Calculated properties

With PBEsol, we obtain for AlN6Sc4Y [C2/m] an incompressibility of 202 GPa.

With HISS+SOC, we obtain for a (11-20) slab of ordered CdS0.75Te0.25 [R3m] (6.3 Å film) a computed electronic band gap of 2.62 eV.